First-principles data

| compound | space group | functional | valence-band spin splitting [meV] | k-linear spin-splitting coefficient of the valence band [eV Å] | conduction-band spin splitting [meV] | conduction-band spin-splitting coefficient α [eV Å] |
|---|---|---|---|---|---|---|
| Ba8H2As4O | I4/mmm | r2SCAN + spin-orbit coupling | 0.00 | 0.00 | 0.00 | 0.00 |
| C4H9CdCl3N2O | P21/c | r2SCAN + spin-orbit coupling | 0.00 | 0.00 | 0.00 | 0.00 |
| C13H9ClO2 | P-1 | r2SCAN + spin-orbit coupling | 0.00 | 0.00 | 0.00 | 0.00 |
| monoclinic ZnBaTeO5 | #15 | r2SCAN + spin-orbit coupling | 0.00 | 0.00 | 0.00 | 0.00 |